First-principles data

compound; space group; system; observed; method; remark; result
SnGe3Si2N8; Pm; -; -; DFT-LDA; -; "d_min(Si–first shell) 1.732 Å; maximum distance from Si to its first-shell neighbors 1.813 Å"
TaSi3C4; P3m1; -; -; GFN1-xTB (tight binding); -; bulk modulus B_0 180 GPa
WTaSi₂; P-6m2; -; -; DFT (r2SCAN); -; V/N 15.4 Å^3/atom
Sn₃S₄Se₂; -; two-dimensional crystal; -; DFT (PBE); doubtful; electron affinity 5.24 eV
rock-salt indium monophosphide; Fm-3m; -; InP (F-43m): shear modulus 33 GPa, Young's modulus 95 GPa (polycrystal); PET-OMat-S (machine-learned potential); -; "Hill shear modulus 34.78 GPa; Young's modulus E in the Hill approximation 89.47 GPa; relative energy vs. the wurtzite polymorph 247.9 meV/atom"
AgNSe₃; R3c; -; -; PBE+D3(BJ); doubtful: it includes the strain energy of another functional's geometry; formation energy from the elements 0.45 eV/atom
MgGeN2; P3m1; +1% biaxial strain in the (0001) plane; -; DFT (PBEsol); -; "energy difference ΔE with respect to the unstrained lattice 2.194 meV/atom; mean in-plane stress σ_∥ (positive = tensile) 3.021 GPa"
Li₄CoTeO₆; C2; -; -; PBE+U; -; formation energy from the elements -2.00 eV/atom
Li7NbO6; R3; -; -; DFT (r2SCAN); -; harmonic mean of the directional hole effective masses 1.249 mₑ
Ga₃ScO₆; R3; -; -; GW (G₀W₀@PBE); -; calculated E_gap 4.63 eV
Ba₂YBiO₆; Fm-3m; at the lattice parameters of Ba₂YNbO₆; -; HSE06@PBE; -; calculated min. direct gap 4.565 eV
half-Heusler HfNiSn; F-43m; -; -; DFT-LDA; -; electron band mass 0.49 mₑ
Ga₂AlP₃; I-4m2; at the lattice parameters of Ga₂AlAs₃; -; SevenNet-l3i5 (machine-learned potential); -; "Hill shear modulus 40.28 GPa; Young's modulus E in the Hill approximation 90.39 GPa; elastic stiffness coefficient c11 97.78 GPa; elastic stiffness coefficient c12 3.15 GPa; elastic stiffness coefficient c13 18.79 GPa; elastic stiffness coefficient c33 81.62 GPa"
2H-zinc monoselenide; -; -; ZnSe (cubic, F-43m): electronic permittivity 5.9; DFT (PBEsol); doubtful; one-third of the trace of the high-frequency dielectric tensor 7.332
Si3Sn; P-4m2; -0.8% biaxial strain in the (001) plane; -; DFT-LDA; -; lowest zone-center optical phonon frequency (negative if imaginary) 87.92 cm⁻¹
Hf2ZrS6; C2/m; -; -; GLLB-SC; doubtful; electron band mass 0.65 mₑ